Calculated properties

Pt3Sb in I4/mmm by rSCAN → density of states within about 0.4 eV of the Fermi level 0.269 states/eV per atom
fluorite-type barium chloride by PBE → longitudinal speed of sound in a polycrystal 3.636 km/s, transverse speed of sound in a polycrystal 1.851 km/s, elastic Debye temperature 191.4 K
Pb2CSi in R3m by PET-MAD-S 1.6 (machine-learned potential) → volume 24.5 Å³/atom
rhombohedral ordered Cd<sub>0.5</sub>Zn<sub>0.25</sub>Hg<sub>0.25</sub>S<sub>0.5</sub>Se<sub>0.5</sub> in R3m, 1/1 superlattice by PBE+D3(BJ) → energy of formation -0.52 eV/atom
CoNiSi2 in Pmm2 by LDA → net moment 0.00 μB/atom
tetragonal CoNiGe<sub>4</sub> in P4/mmm by PET-OMat-S (machine-learned potential) → bulk modulus 125 GPa
orthorhombic ordered Ta<sub>0.5</sub>Nb<sub>0.5</sub>As<sub>0.5</sub>P<sub>0.5</sub> in Imm2, 3/3 superlattice by SevenNet-0 (machine-learned potential) → energy of formation -0.74 eV/atom
FeCoB2 in Pmn21 by r2SCAN → calculated band gap 0.00 eV
Ta2SiS2, sheet, two layers, parallel, S over Ta by LDA (remark: doubtful: the k-mesh, or the interpolation on it, may be too coarse) → density of states within about 0.2 eV of the Fermi level 0.351 states/eV per atom
trigonal ordered Al<sub>0.5</sub>In<sub>0.5</sub>BN<sub>2</sub> in P3m1, 1/1 superlattice by PBEsol → hole mass (harmonic mean over directions) 0.852 m_e
trigonal ordered WSe<sub>1.5</sub>Te<sub>0.5</sub> in P3m1 by PBE+D3(BJ) → lattice constant a 3.333 Å, lattice constant c 13.03 Å, density 9.699 g/cm³, mean distance to the nearest neighbour 2.570 Å, mean distance from W to its 6 nearest neighbours 2.585 Å
boron nitride (BN), 2D sheet, double layer, interlayer rotation 180°, N at the B top site by LDA → electron affinity 1.86 eV
CdF2, sheet, two layers, parallel, F over F by PBE+D3(BJ) → ionization energy 8.85 eV
Si<sub>3</sub>H, 2D sheet, bilayer, parallel stacking, H over Si by PBE0@PBE → ionization energy 5.30 eV
tetragonal ZrNbCN in P4/nmm, 2/2 superlattice by PBEsol → density of states within about 0.4 eV of the Fermi level 0.358 states/eV per atom
cubic Li<sub>2</sub>AgSb in F-43m by r2SCAN → energy of formation -0.51 eV/atom
orthorhombic NbWRe in Cmmm, 1/1 superlattice by LDA → density of states within about 0.4 eV of the Fermi level 0.580 states/eV per atom
BiSbSeTe2, sheet, two layers, turned 180°, Te over Se by optB86b-vdW (remark: doubtful) → ionization energy 4.97 eV
tetragonal TiCuNiAl in P4mm by WC → density of states within about 0.4 eV of the Fermi level 0.809 states/eV per atom, spin polarisation near the Fermi level 2.49 %, largest spin moment on one atom 0.107 μB
hexagonal NbMoSe<sub>2</sub>S<sub>2</sub> in P-6m2, 2/2 superlattice by LDA (remark: doubtful) → density of states within about 0.4 eV of the Fermi level 0.419 states/eV per atom
rhombohedral TaMoW<sub>6</sub> in R-3m, 2/2 superlattice by EAM (force field) → volume 16.1 Å³/atom
TiS2, sheet by PBE+D3(BJ) → lattice constant a 3.369 Å, mean distance to the nearest neighbour 2.417 Å, height between the outermost atoms 2.869 Å
tetragonal ordered Ge<sub>0.5</sub>Sn<sub>0.5</sub>S<sub>0.5</sub>Se<sub>0.5</sub> in P4/mmm by PET-OMat-S (machine-learned potential) → energy of formation -0.26 eV/atom
germanium carbide (GeC), 2D sheet by PBE → ionization energy 4.83 eV